Q: What does r²SCAN shifted to the HSE06 gap give for NaAs (space group P212121)?
A: The computed absorption onset energy minus bandgap is 0.09 eV, the E$_{onset}$ (direct absorption, α = 10/μm) is 1.93 eV, the optical absorption coefficient for vertical transitions at a wavelength of 589 nm is 16 per μm and the ideal PCE at 0.5 μm absorber thickness (direct transitions only) is 29.5 %.

Q: What does r²SCAN+rVV10 shifted to the HSE06 gap give for InGdBa$_{2}$Se$_{5}$ (space group Cmc2$_{1}$)?
A: The computed absorption onset energy minus bandgap is 0.13 eV, the E$_{onset}$ (direct absorption, α = 10/μm) is 3.35 eV, the optical absorption coefficient for vertical transitions at a wavelength of 589 nm is 0.59 per μm and the ideal PCE at 0.5 μm absorber thickness (direct transitions only) is 18.6 %.

Q: What does r²SCAN shifted to the HSE06 gap give for orthorhombic lithium superoxide?
A: The computed absorption onset energy minus bandgap is 0.23 eV, the E$_{onset}$ (direct absorption, α = 10/μm) is 2.55 eV, the optical absorption coefficient for vertical transitions at a wavelength of 589 nm is 0.00 per μm and the ideal PCE at 0.5 μm absorber thickness (direct transitions only) is 11.9 %.

Task: estimate the r²SCAN+rVV10 shifted to the HSE06 gap result for C$_{14}$H$_{26}$N$_{4}$ (space group P$\bar{1}$).
Answer: computed absorption onset energy minus bandgap 0.12 eV, E$_{onset}$ (direct absorption, α = 10/μm) 3.50 eV, optical absorption coefficient for vertical transitions at a wavelength of 589 nm 0.00 per μm and ideal PCE at 0.5 μm absorber thickness (direct transitions only) 1.2 %